Simulation summary

Calculations on the neutral point defect V$_{Te}$ (site 2 of 2) in Pb$_5$HgTe$_6$ [C2/m, no. 12] (supercell size: 36 atoms, reference: pure elements) with SevenNet-0 (machine-learned potential) (remark: doubtful: the cell's symmetry or starting geometry may have kept it from a lower structure) yield a defect formation energy of 0.87 eV.

Calculations on an atomically thin sheet of SrBi$_2$O$_4$ [R-3m, no. 166] (number of layers: 2) with r²SCAN+D3(BJ) yield a cleavage energy E$_{cl}$ of 0.33 J/m².

Calculations on BaV2O6 [C2/m] with HSE06 (remark: doubtful: it includes the strain energy of another functional's geometry) yield a formation energy of -2.66 eV/atom. As measured, BaV2O6 (C222) has a formation enthalpy of -2282 kJ/mol (298 K).

Calculations on a neutral Pd vacancy (next to 4 Cu, 4 Pd and 4 Sn) in Pd2CuSn [P4/mmm] (32-atom cell) with PBEsol yield a DOS near E$_F$ (about ±0.4 eV) of 0.464 states/eV per atom.

Calculations on W$_2$HfTiSi$_2$Ge$_6$ [C2, no. 5] with LDA yield a 589 nm reflectivity of 52.82 %, a n at 589 nm of 4.263, a 589 nm extinction coefficient of 2.906, a n at 193 nm of 1.571 and a 193 nm extinction coefficient of 3.461.

With PBEsol, we obtain for V4AuC3 [P63/mmc] a formation energy of -0.52 eV/atom.

Calculations on the (110) surface of IrRhAl2 [Fm-3m] (10.5 Å film) with r2SCAN yield an electron work function of 5.05 eV.

With PBEsol, we obtain for Ir$_8$Rh$_2$Co [C2/m, no. 12] a lowest q = 0 optical phonon frequency ν$_{opt}$ (minus sign if imaginary) of 113.9 cm⁻¹.